Simulation summary

## trigonal ordered Hf$_{0.25}$Zr$_{0.5}$Ti$_{0.25}$N in P3m1
WC results
electronic density of states near the Fermi level (within about 0.4 eV): 0.295 states/eV per atom

## monoclinic ordered Hf$_{0.75}$Zr$_{0.25}$S$_{1.75}$Te$_{0.25}$ in Pm
r2SCAN+D3(BJ) results
remark: doubtful: the average over energy may be far from the value at the Fermi level itself, and can even change the other way
electronic density of states near the Fermi level (within about 0.4 eV): 0.119 states/eV per atom

## monoclinic tin germanide (Sn$_{5}$Ge$_{7}$) in P2, V$_\text{Ge}$[0] center (site 1 of 4), periodic cell with 24 atoms
LDA results
electronic density of states near the Fermi level (within about 0.4 eV): 0.293 states/eV per atom

## hexagonal Sc$_{4}$C$_{2}$SbTe in P$\bar{6}$m2, Te$_\text{Sc}$[0] center (site 1 of 2), periodic cell with 32 atoms
PBEsol results
electronic density of states near the Fermi level (within about 0.4 eV): 0.364 states/eV per atom